When monoclinic Bi₂Rb₂S₃F₂ (space group C2/m, monoclinic) is calculated with HSE06, the computed Eg^dir is 2.13 eV, the computed electronic band gap Eg with SOC included is 1.35 eV and the computed direct band gap with SOC is 1.38 eV. When monoclinic LaCa₂SbO₆ (space group P2₁/c, monoclinic) is calculated with HSE06, the computed Eg^dir is 5.77 eV, the computed electronic band gap Eg with SOC included is 5.34 eV and the computed direct band gap with SOC is 5.77 eV. We ran HSE06 on orthorhombic barium platinum sulfide (Ba₂PtS₃) (space group Immm, orthorhombic) and found that its computed Eg^dir is 0.46 eV. When orthorhombic cesium bismuth zinc telluride (CsBiZnTe₃) (space group Cmcm, orthorhombic) is calculated with HSE06, the computed Eg^dir is 1.14 eV, the computed electronic band gap Eg with SOC included is 0.47 eV and the computed direct band gap with SOC is 0.64 eV. We ran HSE06 on orthorhombic CuYSrSeS₂ (space group Cmcm, orthorhombic) and found that its computed Eg^dir is 2.27 eV and its computed electronic band gap Eg with SOC included is 2.10 eV. We ran HSE06 on Li2HgSI2 (space group Cmc21) and found that its computed Eg^dir is 4.03 eV, its computed electronic band gap Eg with SOC included is 3.78 eV and its computed direct band gap with SOC is 3.78 eV. When triclinic sodium rhenium oxide (Na₄ReO₅) (space group P1̄, triclinic) is calculated with HSE06, the computed Eg^dir is 1.71 eV. When monoclinic potassium indium telluride (K₂In₂Te₃) (space group C2/m, monoclinic) is calculated with HSE06, the computed Eg^dir is 1.63 eV, the computed electronic band gap Eg with SOC included is 1.51 eV and the computed direct band gap with SOC is 1.51 eV. We ran r2SCAN+U on monoclinic iron tin fluoride (FeSn₂F₆) (space group P2₁/c, monoclinic) and found that its computed Eg^dir is 2.99 eV and its computed electronic band gap Eg with SOC included is 2.96 eV. When Sr3Nb2O8 (space group R-3m) is calculated with GW (G₀W₀@r2SCAN), the computed Eg^dir is 6.50 eV, the quasiparticle renormalization factor Z at the VBM is 0.77, the QP weight at the CBM is 0.85, the computed electronic band gap Eg with SOC included is 6.47 eV and the computed direct band gap with SOC is 6.50 eV. We ran HSE06 on monoclinic barium lanthanum gallium sulfide (BaLaGaS₄) (space group P2₁/m, monoclinic) and found that its computed Eg^dir is 2.75 eV and its computed electronic band gap Eg with SOC included is 2.49 eV. When rhombohedral potassium bismuth zinc chloride (KBiZn₂Cl₈) (space group R3̄, rhombohedral) is calculated with HSE06, the computed Eg^dir is 4.65 eV, the computed electronic band gap Eg with SOC included is 3.43 eV and the computed direct band gap with SOC is 3.48 eV. When CsAgPaTe3 (space group P21/m) is calculated with r2SCAN+rVV10, the computed Eg^dir is 0.73 eV and the computed electronic band gap Eg with SOC included is 0.54 eV. We ran HSE06 on rhombohedral Sn₂S₃O₁₂ (space group R3̄, rhombohedral) and found that its computed Eg^dir is 4.65 eV, its computed electronic band gap Eg with SOC included is 4.65 eV and its computed direct band gap with SOC is 4.65 eV. We ran HSE06 on monoclinic potassium cerium mercury sulfide (K₃Ce₂HgS₆) (space group C2/m, monoclinic) and found that its computed Eg^dir is 0.53 eV. We ran HSE06 on rhombohedral ThHSI (space group R3m, rhombohedral) and found that its computed Eg^dir is 4.27 eV, its computed electronic band gap Eg with SOC included is 3.99 eV and its computed direct band gap with SOC is 4.12 eV.